[DFT-HSE06] Ti4SrO9 [No. 59]: calculated least direct gap = 4.73 eV
[DFT-HSE06] Nb6Ti7Li2O30 [No. 143]: net magnetic moment = 0.00 μB per atom